Calculated properties

rhombohedral perovskite LaAlO3, Si–Sr defect pair (Si_Al–Sr_La), charge 0, atom: Si with 6 O at 1.80 to 1.83 Å, part of the defect
functional: r2SCAN
net Bader charge on Si in the ground state: 3.22 e

In-Ga-Zn oxide (amorphous, 3:2:1 metal atomic ratio), Ga atom (bonded to 4 O at 1.82 to 1.91 Å), defect-free, quenched sample 5
functional: HSE06 on r2SCAN geometries
remark: such values missed their lab check; a learned potential made the glass
C_Q(⁷¹Ga): -18.2 MHz